DFT results

Task: estimate the GLLB-SC result for a two-dimensional crystal of BiSbTe3 (biaxially strained in plane by +0.8%).
Answer: theoretical E_g 1.34 eV

Q: What does HSE06@PBE give for NbInC2 (P63mc) (under biaxial strain of +1.2% in the (11-20) plane)?
A: The theoretical minimum direct energy gap is 1.761 eV.

Q: What does revPBE+D3(BJ) give for GaB3N3P (Pmm2)?
A: The average volume per atom is 11.2 Å^3/atom.

Task: estimate the DFT (PBE) result for MgCaAsBr (Pmm2).
Answer: B_0 24 GPa

Q: What does DFT (PBE) give for magnesium metavanadate (C2/m)?
A: The average volume per atom is 13.7 Å^3/atom.

Q: What does DFT (PBE) give for Pd3Ca2Ge (R-3m)?
A: The average volume per atom is 19.2 Å^3/atom.

Q: What does DFT (PBE) give for ordered Sn0.75Si0.25O2 (Pmmm) (under biaxial strain of +2% in the (010) plane)?
A: The average volume per atom is 11.8 Å^3/atom.

Q: What does MS2 give for Mo2SSe3 (P3m1) (-1.5% biaxial strain in the (0001) plane)?
A: The theoretical minimum direct energy gap is 1.335 eV.